Task: estimate the r2SCAN meta-GGA result for Au6AlSi [Pmn21, orthorhombic].
Answer: formation energy from the elements -0.09 eV/atom

Task: estimate the r²SCAN+rVV10 result for OsWSe5 [P-1] (no spin).
Answer: formation energy from the elements -0.32 eV/atom

Task: estimate the r2SCAN meta-GGA result for Mn4As3 [C2/m, monoclinic].
Answer: formation energy from the elements -0.41 eV/atom

Task: estimate the r2SCAN meta-GGA result for Co2Al [Pnma, orthorhombic].
Answer: formation energy from the elements -0.22 eV/atom